First-principles data

PET-OMat-S (machine-learned potential) predicts that a neutral K vacancy (next to 4 K and 4 Sb) in cubic K3Sb [Fm-3m] (32-atom cell, K-rich) has an E_form of 0.0 eV.
DFT-PBE gives the (101) Mo5 Ti1 surface [P4/mmm] (6.0 Å thick film) an electronic DOS in a window of about ±0.2 eV centered on the Fermi energy of 1.163 states/eV per atom.
DFT-PBEsol predicts that CdPbSSe [I-4m2] has a maximum phonon frequency at Γ (simulation cell) of 199.5 cm^-1.
DFT-PBE gives As2 Cd1 Hf1 O8 [I-4m2] a calculated electronic band gap of 2.9 eV.
vdW-DF-C09 predicts that the (001) rocksalt cesium chloride surface (3.4 Å thick film) has an E_surf of 0.2 J m-2.
DFT-PBE predicts that the (110) Al2 C1 Hf6 N1 surface [C2/m] (12.7 Å thick film) (remark: doubtful: it includes the strain energy of another functional's geometry) has an E_surf of 2.3 J m-2.
MACE-MPA-0 (machine-learned potential) gives a neutral Al monovacancy in B2 cobalt aluminide (32-atom host supercell, Al-rich regime) an E_form of 3.3 eV.
HSE06@PBE gives an As atom occupying a N lattice site (next to 1 Al and 3 Ga) in ordered Ga₀.₅Al₀.₅N [Pmn2₁] (substituted fraction x = 1/16) a calculated largest eigenvalue gap in the neighborhood of the Fermi level of 3.197 eV and a calculated energy gap between occupied and unoccupied states of 3.197 eV.
DFT-PBEsol predicts that the (11-20) Co1 Rh1 surface [P-6m2] (6.5 Å thick film) has a mean nearest-neighbour distance of 2.447 Å, a height difference between the highest and lowest nuclei in the film of 5.185 Å and a shortest nearest-neighbor distance of 2.366 Å.
DFT-PBEsol predicts that a neutral Th monovacancy in N2 Se1 Th2 [I4/mmm] (calculated in a cell of 25 atoms) (remark: doubtful: the moment doesn't fit the electron count, so bands are partly filled on this k-mesh) has a total magnetic moment per cell of 3.388 μ_B and a largest single-site spin moment (m_max) of 0.395 μ_B.
DFT-PBE gives neutral interstitial Hf in Ba1 Hf1 O2 S1 [P4mm] (calculated in a cell of 30 atoms) (remark: doubtful) a total magnetic moment per cell of 0.251 μ_B and a largest single-site spin moment (m_max) of 0.394 μ_B.
DFT (LDA) gives the (010) Ge2 Ni1 Pt1 surface [Pmc2₁] (17.8 Å thick film) an electron work function of 5.0 eV.
hybrid DFT (HSE06) gives a thin film exposing the (001) face of zirconia (thickness: approx. 8 Å) an IP of 8.2 eV.
vdW-DF2 predicts that the (010) surface of ScInN2 [C2/m] (8.2 Å film) (remark: doubtful: it includes the strain energy of another functional's geometry) has an E_surf of 1.8 J m-2.
SevenNet-0 (machine-learned potential) gives the (10-10) Mg2 O3 Zn1 surface [P-3m1] (7.7 Å thick film) an E_surf of 2.3 J m-2.
DFT-PBE gives the (0001) hcp technetium surface (4.4 Å thick film) a mean nearest-neighbour distance of 2.541 Å, a height difference between the highest and lowest nuclei in the film of 1.984 Å and a shortest nearest-neighbor distance of 2.541 Å.